Simulation summary

| Formula | Case | Method | Remark | Equilibrium charge state for any Fermi level position in the Si gap [e] |
|---|---|---|---|---|
| Si dangling bond (backed by three O) with added H near the interface of SiO2 on Si(001) (model 4) | depth in a-SiO2 = 3.3 Å, relative to interface 1 | HISS | one site in one model; shallow levels aren't counted; a lower structure may be missing | 0.00 |
| O vacancy near the interfaces of HfO2 over SiO2 on Si(110) | in amorphous HfO2, 3.5 Å from the first SiO2/HfO2 interface (interface 2), site coordinated by 3 Hf | TASK | one site in one model; shallow levels aren't counted; the defect moves or rebonds away from this site; a lower structure may be missing | 2 |